Relaxed structures from a DFT study of an adatom of N on free-standing monolayer WSi2N4

They can include metastable forms and reference structures, such as a clean host or a free molecule. Learned potentials proposed many of the starting structures, and made any amorphous part.

A slab (N145Si72W36, net moment 1 μB), relaxed in HSE06:
253
Lattice="17.3367 0 0 -8.6683 15.014 0 0 0 23" pbc="T T F"
N 4.323 0.835 7.829
N 7.219 0.832 7.811
N 10.115 0.833 7.815
N 13.009 0.835 7.837
N 2.88 3.331 7.83
N 5.772 3.333 7.806
N 8.666 3.333 7.799
N 11.56 3.334 7.811
N 14.45 3.33 7.841
N -1.445 5.828 7.834
N 1.44 5.829 7.83
N 4.328 5.835 7.806
N 7.22 5.837 7.794
N 10.114 5.838 7.795
N 13.006 5.835 7.812
N -2.888 8.338 7.817
N -0.001 8.335 7.822
N 2.886 8.338 7.812
N 5.775 8.341 7.799
N 8.668 8.342 7.795
N 11.56 8.343 7.8
N -4.337 10.846 7.817
N -1.446 10.843 7.82
N 1.445 10.843 7.819
N 4.334 10.846 7.815
N 7.223 10.847 7.811
N 10.111 10.848 7.812
N -2.895 13.348 7.822
N 0 13.346 7.819
N 2.894 13.349 7.826
N -5.788 13.351 7.833
N 5.783 13.351 7.837
N 8.664 13.352 7.841
N 1.434 0.835 7.855
N 15.892 0.834 7.863
N -0.004 3.326 7.855
Si 2.88 1.667 8.336
Si 5.773 1.667 8.306
Si 8.666 1.667 8.299
Si 11.559 1.668 8.313
Si 14.448 1.667 8.35
Si -1.446 4.164 8.343
Si 1.439 4.163 8.337
Si 4.328 4.167 8.305
Si 7.219 4.168 8.29
Si 10.112 4.169 8.29
Si 13.004 4.168 8.312
Si -2.889 6.669 8.314
Si -0.002 6.666 8.322
Si 2.885 6.668 8.307
Si 5.774 6.671 8.29
Si 8.666 6.672 8.283
Si 11.559 6.673 8.291
Si -4.334 9.175 8.304
Si -1.445 9.173 8.312
Si 1.443 9.173 8.309
Si 4.332 9.174 8.299
Si 7.221 9.175 8.29
Si 10.113 9.176 8.291
Si -5.782 11.681 8.314
Si -2.892 11.678 8.312
Si 0 11.677 8.311
Si 2.891 11.679 8.312
Si 5.779 11.679 8.313
Si 8.667 11.68 8.312
Si -7.23 14.183 8.343
Si -4.341 14.181 8.322
Si -1.448 14.18 8.309
Si 1.446 14.18 8.312
Si 4.338 14.182 8.329
Si -0.005 1.665 8.367
Si 7.223 14.182 8.35
N 5.774 1.665 10.039
N 8.666 1.665 10.032
N 11.559 1.668 10.046
N 4.328 4.167 10.038
N 7.218 4.167 10.023
N 10.107 4.169 10.022
N 13.003 4.17 10.044
N -2.886 6.67 10.047
N 2.884 6.67 10.04
N 5.773 6.67 10.023
N 8.664 6.671 10.016
N 11.559 6.677 10.023
N -4.331 9.177 10.038
N -1.444 9.174 10.046
N 1.443 9.175 10.043
N 4.33 9.175 10.033
N 7.219 9.171 10.022
N 10.117 9.175 10.023
N -5.78 11.682 10.047
N -2.89 11.679 10.046
N 0.001 11.678 10.045
N 2.891 11.68 10.046
N 5.78 11.679 10.046
N 8.668 11.678 10.045
N -1.446 14.179 10.043
N 1.448 14.18 10.046
N -0.01 1.662 10.105
N 2.873 1.669 10.07
N 14.449 1.666 10.085
N -1.444 4.159 10.077
N 1.437 4.156 10.07
N -0.002 6.667 10.055
N -7.233 14.187 10.077
N -4.34 14.181 10.055
N 4.342 14.184 10.063
N 7.223 14.183 10.085
W 2.887 0.002 11.307
W 5.779 0 11.284
W 8.668 0 11.28
W 11.557 0.002 11.291
W 14.444 -0.001 11.326
W 1.432 2.495 11.339
W 4.333 2.503 11.284
W 7.222 2.502 11.269
W 10.107 2.504 11.27
W 12.993 2.507 11.297
W 15.887 2.498 11.344
W 0 5.002 11.307
W 2.89 5.003 11.284
W 5.777 5.004 11.265
W 8.662 5.004 11.257
W 11.547 5.011 11.261
W 14.445 5.005 11.296
W -4.335 7.508 11.275
W -1.445 7.507 11.289
W 1.444 7.507 11.285
W 4.333 7.505 11.269
W 7.22 7.502 11.257
W 10.109 7.505 11.256
W -5.778 10.008 11.275
W -2.889 10.01 11.283
W 0.001 10.01 11.284
W 2.889 10.009 11.28
W 5.778 10.003 11.27
W 8.668 9.997 11.261
W -4.334 12.512 11.289
W -1.444 12.512 11.284
W 1.446 12.512 11.285
W 4.335 12.51 11.291
W 7.223 12.502 11.297
W 10.112 12.509 11.296
W 8.662 15.012 11.344
N 2.911 1.675 12.536
N 5.787 1.673 12.515
N 8.665 1.673 12.511
N 11.538 1.677 12.519
N 1.461 4.186 12.537
N 4.344 4.176 12.514
N 7.223 4.173 12.502
N 10.1 4.178 12.499
N 12.968 4.197 12.505
N -2.895 6.678 12.525
N 0.003 6.68 12.531
N 2.897 6.677 12.515
N 5.781 6.671 12.502
N 8.663 6.67 12.494
N 11.545 6.678 12.5
N -4.336 9.174 12.517
N -1.444 9.178 12.524
N 1.447 9.177 12.522
N 4.336 9.17 12.511
N 7.224 9.16 12.499
N 10.111 9.161 12.5
N 8.674 11.634 12.505
N -5.777 11.67 12.525
N -2.886 11.677 12.523
N 0.002 11.679 12.523
N 2.89 11.675 12.525
N 5.776 11.656 12.52
N -4.326 14.179 12.531
N -1.441 14.181 12.521
N 1.443 14.182 12.524
N 4.328 14.176 12.538
N -0.035 1.648 12.63
N 14.424 1.677 12.57
N -1.446 4.18 12.554
N -7.216 14.174 12.553
N 7.22 14.157 12.571
Si 8.663 1.672 14.247
Si 7.223 4.173 14.238
Si 10.096 4.18 14.236
Si 12.946 4.253 14.239
Si 5.78 6.671 14.238
Si 8.663 6.67 14.23
Si 11.542 6.695 14.236
Si 4.335 9.169 14.248
Si 7.223 9.155 14.236
Si 10.125 9.15 14.236
Si 8.712 11.588 14.239
Si 2.922 1.679 14.278
Si 5.792 1.67 14.253
Si 11.528 1.681 14.257
Si 14.331 1.827 14.318
Si -1.43 4.17 14.311
Si 1.47 4.193 14.279
Si 4.347 4.178 14.252
Si -2.885 6.683 14.266
Si 0.007 6.68 14.272
Si 2.898 6.683 14.253
Si -4.328 9.179 14.254
Si -1.439 9.181 14.262
Si 1.449 9.181 14.259
Si 5.775 11.646 14.257
Si -5.768 11.676 14.265
Si -2.881 11.68 14.261
Si 0.006 11.681 14.26
Si 2.895 11.682 14.263
Si 7.305 14 14.319
Si -7.216 14.193 14.31
Si -4.324 14.182 14.272
Si -1.437 14.181 14.259
Si 1.452 14.183 14.263
Si 4.352 14.19 14.277
Si -0.043 1.644 14.461
N 7.232 0.835 14.743
N 10.095 0.839 14.746
N 5.791 3.341 14.736
N 8.661 3.341 14.73
N 11.53 3.36 14.728
N 14.358 3.508 14.732
N 4.344 5.847 14.736
N 7.224 5.839 14.725
N 10.104 5.847 14.722
N 12.973 5.901 14.74
N 2.895 8.348 14.743
N 5.779 8.332 14.73
N 8.671 8.329 14.722
N 11.562 8.344 14.735
N -2.884 8.354 14.747
N -4.321 10.842 14.747
N -1.436 10.848 14.749
N 1.45 10.848 14.749
N 4.329 10.825 14.746
N 7.23 10.808 14.728
N 10.152 10.787 14.74
N 8.773 13.183 14.732
N 0.007 13.348 14.749
N 4.372 0.837 14.751
N 12.949 0.849 14.753
N 1.538 0.853 14.782
N 0.062 3.408 14.783
N 2.923 3.356 14.751
N -1.439 5.866 14.76
N 1.466 5.87 14.752
N 0.007 8.354 14.751
N -5.752 13.337 14.76
N -2.874 13.345 14.751
N 2.894 13.349 14.753
N 5.766 13.293 14.753
N 16.403 0.299 15.206
N 15.683 1.544 15.203

A slab (N145Si72W36, net moment 1 μB), relaxed in HSE06:
253
Lattice="17.3367 0 0 -8.6683 15.014 0 0 0 23" pbc="T T F"
N 1.443 0.835 7.431
N 4.333 0.836 7.422
N 7.224 0.836 7.42
N 10.114 0.836 7.422
N 13.005 0.835 7.431
N 15.892 0.833 7.44
N -0.001 3.335 7.428
N 2.888 3.338 7.421
N 5.778 3.338 7.418
N 8.669 3.338 7.418
N 11.559 3.338 7.421
N 14.448 3.335 7.428
N -1.445 5.839 7.422
N 1.444 5.84 7.42
N 4.333 5.84 7.417
N 7.224 5.84 7.416
N 10.114 5.84 7.417
N 13.003 5.84 7.42
N -2.889 8.343 7.421
N 0 8.344 7.421
N 2.889 8.344 7.419
N 5.779 8.343 7.418
N 8.668 8.343 7.418
N 11.558 8.344 7.419
N -4.336 10.847 7.422
N -1.445 10.847 7.422
N 1.446 10.847 7.422
N 4.337 10.848 7.426
N 7.224 10.847 7.427
N 10.111 10.848 7.426
N -5.783 13.35 7.429
N -2.891 13.349 7.422
N 0.001 13.349 7.422
N 2.893 13.35 7.429
N 5.782 13.35 7.438
N 8.665 13.35 7.438
Si -0.001 1.668 7.928
Si 2.888 1.67 7.917
Si 5.778 1.67 7.913
Si 8.669 1.67 7.913
Si 11.559 1.67 7.917
Si 14.448 1.668 7.928
Si -1.445 4.171 7.916
Si 1.444 4.172 7.915
Si 4.334 4.172 7.912
Si 7.224 4.172 7.91
Si 10.113 4.172 7.912
Si 13.003 4.172 7.915
Si -2.889 6.675 7.914
Si 0 6.675 7.914
Si 2.889 6.675 7.911
Si 5.779 6.675 7.91
Si 8.668 6.675 7.91
Si 11.558 6.675 7.911
Si -4.335 9.178 7.914
Si -1.445 9.178 7.914
Si 1.445 9.178 7.914
Si 4.335 9.178 7.913
Si 7.224 9.177 7.912
Si 10.113 9.178 7.913
Si -5.781 11.681 7.918
Si -2.89 11.681 7.915
Si 0.001 11.681 7.915
Si 2.891 11.681 7.918
Si 5.781 11.681 7.926
Si 8.667 11.681 7.926
Si -7.226 14.182 7.929
Si -4.336 14.182 7.917
Si -1.445 14.182 7.914
Si 1.446 14.182 7.917
Si 4.337 14.182 7.929
Si 7.224 14.181 7.94
N 5.778 1.67 9.647
N 8.669 1.67 9.647
N 1.445 4.172 9.649
N 4.334 4.172 9.645
N 7.224 4.171 9.644
N 10.113 4.172 9.645
N 13.002 4.172 9.649
N -2.889 6.676 9.648
N 0 6.676 9.648
N 2.889 6.675 9.645
N 5.779 6.673 9.643
N 8.669 6.673 9.643
N 11.558 6.675 9.645
N -4.334 9.178 9.647
N -1.445 9.178 9.648
N 1.445 9.178 9.647
N 4.334 9.177 9.646
N 7.224 9.176 9.645
N 10.114 9.177 9.646
N -2.89 11.681 9.649
N 0.001 11.681 9.649
N -1.445 14.182 9.647
N -0.003 1.665 9.662
N 2.888 1.671 9.651
N 11.56 1.671 9.651
N 14.45 1.665 9.662
N -1.445 4.174 9.65
N -5.78 11.681 9.651
N 2.891 11.681 9.651
N 5.782 11.683 9.659
N 8.665 11.683 9.659
N -7.231 14.183 9.662
N -4.336 14.183 9.65
N 1.446 14.183 9.65
N 4.342 14.183 9.662
N 7.224 14.18 9.678
W 2.889 0.003 10.894
W 5.779 0.003 10.89
W 8.668 0.003 10.89
W 11.558 0.003 10.894
W -1.445 2.51 10.893
W 1.446 2.507 10.893
W 4.335 2.505 10.89
W 7.224 2.504 10.888
W 10.112 2.505 10.89
W 13.001 2.507 10.893
W -2.89 5.009 10.891
W 0.001 5.009 10.891
W 2.891 5.008 10.888
W 5.779 5.006 10.886
W 8.668 5.006 10.886
W 11.556 5.008 10.888
W -4.335 7.51 10.889
W -1.445 7.511 10.89
W 1.445 7.51 10.889
W 4.335 7.508 10.886
W 7.224 7.507 10.885
W 10.113 7.508 10.886
W -5.779 10.011 10.89
W -2.89 10.012 10.89
W 0 10.012 10.89
W 2.89 10.011 10.89
W 5.779 10.008 10.888
W 8.668 10.008 10.888
W -7.223 12.512 10.897
W -4.334 12.514 10.892
W -1.445 12.514 10.89
W 1.445 12.514 10.892
W 4.334 12.512 10.897
W 7.224 12.516 10.92
W 5.787 15.009 10.921
W 8.661 15.009 10.921
N -0.006 1.68 12.137
N 2.892 1.673 12.136
N 5.78 1.671 12.131
N 8.667 1.671 12.131
N 11.555 1.673 12.136
N 14.453 1.68 12.137
N -1.445 4.178 12.136
N 1.449 4.179 12.133
N 4.336 4.174 12.13
N 7.224 4.173 12.129
N 10.111 4.174 12.13
N 12.998 4.179 12.133
N -2.89 6.678 12.133
N 0.001 6.678 12.133
N 2.891 6.676 12.129
N 5.779 6.673 12.128
N 8.668 6.673 12.128
N 11.556 6.676 12.129
N -4.334 9.177 12.132
N -1.445 9.179 12.132
N 1.445 9.177 12.132
N 4.334 9.172 12.129
N 7.224 9.171 12.129
N 10.113 9.172 12.129
N -5.777 11.678 12.136
N -2.889 11.68 12.133
N -0.001 11.68 12.133
N 2.887 11.678 12.136
N 5.773 11.664 12.133
N 8.674 11.664 12.133
N -7.215 14.182 12.139
N -4.332 14.184 12.133
N -1.445 14.183 12.131
N 1.442 14.184 12.133
N 4.326 14.182 12.139
N 7.224 14.177 12.215
Si 0.06 1.732 13.841
Si 14.387 1.732 13.841
Si 2.899 1.673 13.869
Si 5.781 1.671 13.864
Si 8.666 1.671 13.864
Si 11.548 1.673 13.869
Si -1.445 4.191 13.868
Si 1.46 4.197 13.866
Si 4.339 4.175 13.863
Si 7.224 4.173 13.862
Si 10.108 4.175 13.863
Si 12.987 4.197 13.866
Si -2.891 6.684 13.866
Si 0.002 6.684 13.866
Si 2.894 6.681 13.862
Si 5.78 6.674 13.861
Si 8.667 6.674 13.861
Si 11.553 6.681 13.862
Si -4.334 9.18 13.866
Si -1.445 9.182 13.866
Si 1.444 9.18 13.866
Si 4.331 9.17 13.863
Si 7.224 9.171 13.863
Si 10.116 9.17 13.863
Si -5.776 11.677 13.871
Si -2.888 11.681 13.867
Si -0.001 11.681 13.867
Si 2.886 11.677 13.871
Si 5.766 11.655 13.863
Si 8.681 11.655 13.863
Si -7.215 14.17 13.869
Si -4.329 14.181 13.867
Si -1.445 14.183 13.865
Si 1.439 14.181 13.867
Si 4.326 14.17 13.869
Si 7.224 14.135 14.059
N 15.892 0.941 14.322
N 1.446 0.84 14.36
N 4.338 0.837 14.361
N 7.224 0.837 14.358
N 10.109 0.837 14.361
N 13.001 0.841 14.36
N 2.894 3.344 14.359
N 5.78 3.339 14.357
N 8.667 3.339 14.357
N 11.553 3.344 14.359
N 0.015 3.374 14.364
N 14.432 3.374 14.364
N 4.335 5.842 14.356
N 7.224 5.84 14.355
N 10.112 5.842 14.356
N -1.445 5.854 14.362
N 1.45 5.856 14.36
N 12.998 5.856 14.36
N -2.889 8.349 14.36
N -0.001 8.349 14.36
N 2.887 8.343 14.358
N 5.778 8.339 14.355
N 8.669 8.339 14.355
N 11.56 8.343 14.358
N -4.33 10.845 14.361
N -1.445 10.848 14.36
N 1.441 10.845 14.361
N 4.323 10.828 14.361
N 7.224 10.836 14.354
N 10.125 10.828 14.361
N -5.766 13.347 14.362
N -2.886 13.348 14.36
N -0.003 13.348 14.36
N 2.877 13.347 14.363
N 5.724 13.297 14.357
N 8.723 13.297 14.356
N 15.894 0.14 15.584

A slab (N145Si72W36, charge -1, net moment 2 μB), relaxed in HSE06:
253
Lattice="17.3367 0 0 -8.6683 15.014 0 0 0 23" pbc="T T F"
N 1.445 0.835 6.907
N 4.334 0.835 6.908
N 7.224 0.835 6.908
N 10.113 0.835 6.908
N 13.003 0.835 6.907
N 15.892 0.84 6.891
N 0 3.338 6.905
N 2.89 3.337 6.908
N 5.779 3.337 6.908
N 8.668 3.337 6.908
N 11.558 3.337 6.908
N 14.447 3.338 6.905
N -1.444 5.84 6.906
N 1.445 5.84 6.907
N 4.335 5.839 6.908
N 7.224 5.839 6.908
N 10.113 5.839 6.908
N 13.003 5.84 6.907
N -2.889 8.342 6.907
N 0 8.342 6.907
N 2.89 8.341 6.907
N 5.779 8.342 6.907
N 8.668 8.342 6.907
N 11.558 8.342 6.907
N -4.333 10.844 6.906
N -1.445 10.844 6.907
N 1.444 10.844 6.906
N 4.334 10.843 6.905
N 7.224 10.844 6.907
N 10.114 10.843 6.905
N -5.778 13.346 6.905
N -2.889 13.347 6.907
N 0 13.347 6.907
N 2.889 13.346 6.905
N 5.775 13.344 6.891
N 8.673 13.344 6.891
Si -0.002 1.668 7.41
Si 2.888 1.668 7.409
Si 5.778 1.668 7.408
Si 8.669 1.669 7.408
Si 11.56 1.668 7.409
Si 14.449 1.668 7.41
Si -1.444 4.17 7.407
Si 1.444 4.17 7.408
Si 4.334 4.171 7.408
Si 7.224 4.171 7.408
Si 10.114 4.171 7.408
Si 13.004 4.17 7.408
Si -2.889 6.673 7.407
Si 0 6.673 7.407
Si 2.889 6.674 7.407
Si 5.779 6.674 7.408
Si 8.669 6.675 7.408
Si 11.558 6.674 7.407
Si -4.334 9.176 7.407
Si -1.444 9.176 7.407
Si 1.445 9.176 7.407
Si 4.335 9.178 7.407
Si 7.224 9.178 7.409
Si 10.113 9.178 7.407
Si -5.78 11.679 7.407
Si -2.89 11.678 7.407
Si 0.001 11.678 7.407
Si 2.891 11.679 7.406
Si 5.779 11.681 7.41
Si 8.668 11.68 7.41
Si -7.225 14.18 7.41
Si -4.336 14.18 7.408
Si -1.445 14.18 7.407
Si 1.447 14.18 7.407
Si 4.337 14.18 7.41
Si 7.224 14.181 7.381
N -0.003 1.669 9.137
N 2.89 1.669 9.139
N 5.779 1.669 9.139
N 8.669 1.669 9.138
N 11.558 1.669 9.139
N 14.451 1.67 9.137
N -1.444 4.172 9.137
N 1.445 4.17 9.138
N 4.334 4.171 9.139
N 7.224 4.171 9.138
N 10.113 4.171 9.138
N 13.003 4.17 9.138
N -2.889 6.674 9.137
N 0 6.674 9.137
N 2.89 6.674 9.138
N 5.78 6.674 9.138
N 8.668 6.674 9.138
N 11.558 6.674 9.138
N -4.333 9.176 9.137
N -1.444 9.176 9.137
N 1.445 9.176 9.137
N 4.335 9.177 9.137
N 7.224 9.176 9.139
N 10.113 9.177 9.137
N -5.778 11.678 9.137
N -2.889 11.678 9.137
N 0 11.678 9.137
N 2.889 11.678 9.136
N 5.777 11.681 9.136
N 8.671 11.681 9.136
N -7.225 14.178 9.137
N -4.335 14.181 9.138
N -1.444 14.181 9.138
N 1.446 14.181 9.137
N 4.336 14.178 9.136
N 7.224 14.181 9.102
W 2.885 0.001 10.381
W 5.778 0 10.38
W 8.67 0 10.38
W 11.563 0.001 10.381
W -1.444 2.501 10.38
W 1.443 2.499 10.381
W 4.333 2.502 10.381
W 7.224 2.503 10.381
W 10.115 2.502 10.381
W 13.005 2.499 10.381
W -2.889 5.004 10.38
W 0 5.004 10.38
W 2.889 5.005 10.38
W 5.779 5.006 10.381
W 8.669 5.006 10.381
W 11.559 5.005 10.38
W -4.334 7.508 10.38
W -1.444 7.508 10.38
W 1.445 7.508 10.38
W 4.335 7.509 10.38
W 7.224 7.51 10.381
W 10.113 7.509 10.38
W -5.779 10.011 10.38
W -2.889 10.01 10.38
W 0 10.01 10.38
W 2.891 10.011 10.38
W 5.781 10.014 10.381
W 8.667 10.014 10.381
W -7.225 12.514 10.38
W -4.335 12.513 10.38
W -1.444 12.512 10.38
W 1.446 12.513 10.38
W 4.337 12.514 10.38
W 7.224 12.541 10.377
W 5.804 15 10.377
W 8.644 15 10.377
N -0.01 1.66 11.626
N 2.888 1.668 11.624
N 5.779 1.669 11.623
N 8.669 1.669 11.623
N 11.56 1.668 11.624
N 14.458 1.66 11.626
N -1.444 4.173 11.621
N 1.446 4.172 11.622
N 4.334 4.172 11.623
N 7.224 4.171 11.623
N 10.114 4.171 11.623
N 13.002 4.172 11.621
N -2.889 6.674 11.622
N 0 6.674 11.622
N 2.89 6.674 11.622
N 5.779 6.674 11.623
N 8.669 6.674 11.622
N 11.558 6.674 11.622
N -4.334 9.176 11.622
N -1.444 9.176 11.622
N 1.445 9.176 11.622
N 4.334 9.176 11.621
N 7.224 9.178 11.623
N 10.114 9.175 11.621
N -5.777 11.678 11.621
N -2.889 11.678 11.622
N 0 11.678 11.622
N 2.888 11.678 11.621
N 5.782 11.691 11.625
N 8.666 11.691 11.625
N -7.236 14.176 11.626
N -4.333 14.181 11.621
N -1.444 14.181 11.622
N 1.445 14.181 11.621
N 4.347 14.176 11.625
N 7.224 14.181 11.568
Si -0.011 1.653 13.352
Si 2.883 1.665 13.356
Si 5.777 1.668 13.355
Si 8.671 1.668 13.355
Si 11.565 1.665 13.356
Si 14.46 1.652 13.352
Si -1.444 4.166 13.355
Si 1.441 4.168 13.353
Si 4.332 4.17 13.355
Si 7.224 4.172 13.355
Si 10.116 4.17 13.355
Si 13.007 4.168 13.353
Si -2.889 6.672 13.355
Si 0 6.672 13.355
Si 2.889 6.674 13.354
Si 5.779 6.677 13.355
Si 8.669 6.677 13.355
Si 11.559 6.674 13.354
Si -4.335 9.177 13.355
Si -1.444 9.176 13.355
Si 1.447 9.177 13.355
Si 4.336 9.182 13.353
Si 7.224 9.185 13.356
Si 10.112 9.181 13.353
Si -5.783 11.681 13.354
Si -2.89 11.679 13.355
Si 0.002 11.679 13.355
Si 2.895 11.681 13.354
Si 5.788 11.697 13.351
Si 8.661 11.697 13.351
Si -7.243 14.179 13.352
Si -4.339 14.179 13.353
Si -1.444 14.18 13.354
Si 1.45 14.179 13.353
Si 4.355 14.179 13.351
N 0.002 3.335 13.845
N 14.447 3.335 13.844
N 4.337 10.845 13.844
N 10.111 10.845 13.844
N -5.78 13.349 13.844
N 2.892 13.349 13.844
N 1.441 0.832 13.854
N 4.333 0.835 13.852
N 7.224 0.835 13.852
N 10.115 0.835 13.852
N 13.007 0.832 13.854
N 15.893 0.87 13.924
N 2.889 3.336 13.852
N 5.779 3.337 13.852
N 8.669 3.337 13.852
N 11.559 3.336 13.852
N -1.444 5.839 13.852
N 1.446 5.84 13.852
N 4.335 5.84 13.852
N 7.224 5.84 13.852
N 10.113 5.84 13.852
N 13.003 5.839 13.851
N -2.889 8.342 13.852
N 0.001 8.342 13.852
N 2.891 8.342 13.851
N 5.78 8.344 13.851
N 8.668 8.344 13.851
N 11.558 8.342 13.851
N -4.334 10.845 13.852
N -1.444 10.845 13.852
N 1.446 10.845 13.852
N 7.224 10.85 13.854
N -2.889 13.347 13.852
N 0.001 13.347 13.851
N 5.75 13.33 13.923
N 8.699 13.33 13.924
Si 7.225 14.181 14.32
N 7.226 14.182 16.109

A slab (N145Si72W36, charge -1), relaxed in HSE06:
253
Lattice="17.3367 0 0 -8.6683 15.014 0 0 0 23" pbc="T T F"
N 5.776 13.344 7.25
N 8.671 13.344 7.25
N 1.444 0.833 7.262
N 4.333 0.833 7.259
N 7.224 0.833 7.258
N 10.114 0.833 7.259
N 13.004 0.833 7.262
N 15.892 0.837 7.251
N 0 3.335 7.259
N 2.889 3.334 7.258
N 5.779 3.334 7.256
N 8.669 3.334 7.256
N 11.559 3.334 7.258
N 14.447 3.335 7.259
N -1.445 5.838 7.257
N 1.444 5.838 7.256
N 4.334 5.837 7.254
N 7.224 5.837 7.254
N 10.114 5.837 7.254
N 13.003 5.838 7.256
N -2.889 8.341 7.257
N 0 8.341 7.257
N 2.889 8.34 7.255
N 5.779 8.34 7.254
N 8.669 8.34 7.254
N 11.558 8.34 7.255
N -4.334 10.843 7.258
N -1.445 10.844 7.258
N 1.445 10.843 7.258
N 4.334 10.843 7.256
N 7.224 10.843 7.257
N 10.113 10.843 7.256
N -5.78 13.346 7.26
N -2.89 13.346 7.26
N 0.001 13.346 7.26
N 2.89 13.346 7.26
Si 7.224 14.18 7.745
Si -0.002 1.666 7.766
Si 2.887 1.666 7.762
Si 5.778 1.666 7.758
Si 8.669 1.666 7.758
Si 11.56 1.666 7.762
Si 14.449 1.666 7.766
Si -1.445 4.168 7.759
Si 1.443 4.168 7.758
Si 4.333 4.168 7.756
Si 7.224 4.169 7.754
Si 10.114 4.168 7.756
Si 13.004 4.168 7.758
Si -2.889 6.672 7.757
Si 0 6.672 7.757
Si 2.889 6.672 7.755
Si 5.779 6.672 7.753
Si 8.669 6.672 7.753
Si 11.558 6.672 7.755
Si -4.335 9.175 7.756
Si -1.445 9.175 7.757
Si 1.445 9.175 7.756
Si 4.334 9.176 7.755
Si 7.224 9.176 7.755
Si 10.113 9.176 7.755
Si -5.781 11.678 7.76
Si -2.89 11.677 7.759
Si 0.001 11.677 7.759
Si 2.891 11.678 7.76
Si 5.78 11.679 7.763
Si 8.668 11.679 7.763
Si -7.227 14.179 7.768
Si -4.337 14.179 7.762
Si -1.445 14.179 7.759
Si 1.447 14.179 7.762
Si 4.337 14.179 7.768
N -0.003 1.668 9.493
N 2.889 1.666 9.491
N 5.778 1.666 9.488
N 8.669 1.666 9.488
N 11.559 1.666 9.491
N 14.451 1.668 9.493
N -1.445 4.172 9.489
N 1.445 4.17 9.488
N 4.334 4.168 9.486
N 7.224 4.168 9.485
N 10.113 4.168 9.486
N 13.002 4.17 9.488
N -2.889 6.673 9.487
N 0 6.673 9.487
N 2.889 6.672 9.485
N 5.779 6.671 9.484
N 8.668 6.671 9.484
N 11.558 6.672 9.485
N -4.334 9.175 9.487
N -1.445 9.175 9.488
N 1.445 9.175 9.487
N 4.334 9.175 9.485
N 7.224 9.173 9.484
N 10.113 9.175 9.485
N -5.779 11.677 9.489
N -2.89 11.677 9.489
N 0 11.677 9.489
N 2.89 11.677 9.489
N 5.778 11.68 9.489
N 8.67 11.68 9.489
N -7.228 14.177 9.495
N -4.338 14.179 9.492
N -1.445 14.179 9.49
N 1.448 14.179 9.492
N 4.338 14.177 9.495
N 7.224 14.18 9.467
W -1.445 2.503 10.733
W 1.444 2.5 10.733
W 4.333 2.5 10.73
W 7.224 2.5 10.729
W 10.114 2.5 10.73
W 13.003 2.5 10.733
W -2.89 5.005 10.731
W 0 5.005 10.731
W 2.89 5.004 10.728
W 5.779 5.003 10.727
W 8.668 5.003 10.727
W 11.557 5.004 10.728
W -4.335 7.507 10.729
W -1.445 7.507 10.73
W 1.445 7.507 10.729
W 4.335 7.506 10.726
W 7.224 7.506 10.726
W 10.112 7.506 10.726
W -5.78 10.009 10.73
W -2.89 10.009 10.731
W 0 10.009 10.731
W 2.891 10.009 10.73
W 5.781 10.01 10.728
W 8.666 10.01 10.728
W -4.336 12.511 10.733
W -1.445 12.511 10.732
W 1.447 12.511 10.733
W 4.337 12.511 10.735
W 7.224 12.536 10.735
W 10.11 12.511 10.735
W -5.786 15.012 10.738
W -2.891 15.012 10.732
W 0.002 15.012 10.732
W 2.896 15.012 10.738
W 5.803 15 10.74
W 8.645 15 10.74
N 7.224 14.177 11.944
N -0.007 1.668 11.978
N 2.891 1.669 11.975
N 5.779 1.667 11.972
N 8.668 1.667 11.972
N 11.556 1.669 11.975
N 14.454 1.668 11.978
N -1.445 4.175 11.975
N 1.449 4.175 11.972
N 4.336 4.17 11.97
N 7.224 4.169 11.969
N 10.112 4.17 11.97
N 12.998 4.175 11.972
N -2.89 6.674 11.972
N 0.001 6.674 11.972
N 2.891 6.673 11.969
N 5.779 6.671 11.968
N 8.668 6.671 11.968
N 11.556 6.673 11.969
N -4.335 9.174 11.972
N -1.445 9.175 11.973
N 1.445 9.174 11.972
N 4.335 9.171 11.969
N 7.224 9.171 11.969
N 10.112 9.171 11.969
N -5.778 11.675 11.974
N -2.889 11.676 11.974
N 0 11.676 11.974
N 2.889 11.675 11.974
N 5.782 11.68 11.973
N 8.665 11.68 11.973
N -7.239 14.172 11.989
N -4.334 14.179 11.975
N -1.445 14.179 11.974
N 1.445 14.179 11.975
N 4.349 14.172 11.989
Si 0.028 1.69 13.699
Si 2.889 1.664 13.708
Si 5.778 1.665 13.705
Si 8.669 1.665 13.705
Si 11.558 1.664 13.708
Si 14.419 1.69 13.699
Si -1.445 4.173 13.71
Si 1.451 4.181 13.705
Si 4.335 4.169 13.702
Si 7.224 4.168 13.702
Si 10.113 4.169 13.702
Si 12.997 4.181 13.705
Si -2.89 6.676 13.705
Si 0.001 6.676 13.705
Si 2.892 6.676 13.702
Si 5.779 6.671 13.7
Si 8.668 6.671 13.7
Si 11.555 6.676 13.702
Si -4.336 9.177 13.705
Si -1.445 9.177 13.705
Si 1.447 9.177 13.705
Si 4.335 9.175 13.7
Si 7.224 9.172 13.701
Si 10.112 9.175 13.7
Si -5.785 11.678 13.708
Si -2.891 11.678 13.707
Si 0.002 11.678 13.707
Si 2.896 11.678 13.708
Si 5.786 11.676 13.698
Si 8.661 11.676 13.698
Si -7.252 14.172 13.722
Si -4.341 14.176 13.708
Si -1.445 14.178 13.706
Si 1.452 14.176 13.708
Si 4.363 14.172 13.722
N 1.448 0.835 14.203
N 4.336 0.833 14.203
N 7.224 0.833 14.202
N 10.111 0.833 14.203
N 12.999 0.835 14.203
N 15.892 0.933 14.22
N 2.892 3.338 14.2
N 5.78 3.335 14.2
N 8.667 3.335 14.2
N 11.555 3.338 14.2
N 0.013 3.359 14.2
N 14.434 3.359 14.2
N -1.445 5.845 14.203
N 1.449 5.848 14.201
N 4.335 5.838 14.198
N 7.224 5.836 14.198
N 10.112 5.838 14.198
N 12.998 5.848 14.201
N -2.89 8.344 14.202
N 0 8.344 14.202
N 2.89 8.341 14.2
N 5.779 8.336 14.198
N 8.668 8.336 14.198
N 11.557 8.341 14.2
N -4.335 10.843 14.203
N -1.445 10.844 14.203
N 1.446 10.843 14.203
N 4.335 10.834 14.195
N 7.224 10.832 14.201
N 10.113 10.834 14.195
N -5.782 13.345 14.202
N -2.89 13.345 14.204
N 0.001 13.345 14.204
N 2.893 13.345 14.202
N 5.751 13.293 14.284
N 8.696 13.293 14.284
Si 7.224 14.174 14.576
N 15.892 0.347 15.75
